Computed values

Li3Ta12O31 [Pm, #6]
functional: r2SCAN, for the best-conducting or the mean polarisation
photon energy at which the imaginary part of the interband dielectric function reaches 1 (highest-conductivity polarization or polarization average): 3.72 eV
Epl of the lowest plasmon mode (best-conducting or average polarization): 0.90 eV

Ca2YSe3 [P-3m1, #164]
functional: r2SCAN+rVV10, for the best-conducting or the mean polarisation
photon energy at which the imaginary part of the interband dielectric function reaches 1 (highest-conductivity polarization or polarization average): 0.92 eV
Epl of the lowest plasmon mode (best-conducting or average polarization): 1.73 eV

Sr2PtAs2 [Immm]
functional: r2SCAN, for the best-conducting or the mean polarisation
photon energy at which the imaginary part of the interband dielectric function reaches 1 (highest-conductivity polarization or polarization average): 0.99 eV

BiInO4 [Cmmm, #65]
functional: r2SCAN+rVV10, for the best-conducting or the mean polarisation
photon energy at which the imaginary part of the interband dielectric function reaches 1 (highest-conductivity polarization or polarization average): 0.77 eV